At the ωB97M-V/C-PCM//B3LYP-D4 level, the hydrolytic cleavage of Ge–H by liquid water in the Ge(SiH3)F2–H cluster representing SiGe (associative route in pure H₂O, 3 explicit waters in addition to the reactants) (remark: this method missed its lab check) shows a Gibbs energy of the reactant complex relative to the separated reactants (25 °C) of 18.6 kJ/mol, a Gibbs energy of the first transition state relative to the separated reactants (Ge-O forms and H transfer, 25 °C) of 60.0 kJ/mol, a Gibbs energy of the intermediate relative to the separated reactants (adduct, 25 °C) of 40.2 kJ/mol, a Gibbs energy of the second transition state relative to the separated reactants (Ge-H breaks and H transfer, 25 °C) of 118.7 kJ/mol and a Gibbs energy of the product complex relative to the separated reactants (25 °C) of -2.0 kJ/mol.

According to DFT-r2SCAN, H_{i}-Al_{Zr} in monoclinic zirconia (P2_1/c) (charge -2, C1 symmetry, local vibrational mode: the highest of 3) has a share of the mode's kinetic energy (on the defect's H) of 0.97.

According to LC-ωPBE-D3(BJ)/SMD//B3LYP-D4 with no outer waters and a literature proton hydration energy, the aqueous half-reaction [Pd(OH)2(H2O)4]²⁺ + 2 e⁻ ⇌ [Pd(OH)2(H2O)2] + 2 H2O (remark: the same calculation in ωB97M-V/SMD missed its lab check; the method's mean absolute error on like measurements is 0.44 V) has a standard reduction potential vs SHE of 1.82 V.

According to transition-state theory on rev-vdW-DF2//r2SCAN+rVV10, the reaction MoOCl4 → MoOCl3* + Cl* at a full inhibitor layer of bis(dimethylamino)dimethylsilane (bound by SiMe2(NMe2)2 → SiC6H17N2* + ½ H2; 2.0 per nm²) on clean Mo(110) (at a gas pressure of 10 Pa, in a 1.54 nm² simulation cell) (remark: not checked against measurements; a product has no bond to the surface, and might desorb; an upper limit; the adsorbed precursor is ionized, so this holds only at about one per cell; the inhibitors move aside, over an unknown barrier; with estimated vibrations) has a log10 of the net rate per site in s⁻¹, ignoring competing reactions (250 °C) of 4.2, a log10 of the net rate per site in s⁻¹, ignoring competing reactions (400 °C) of 4.1 and a log10 of the net rate per site in s⁻¹, ignoring competing reactions (550 °C) of 3.0.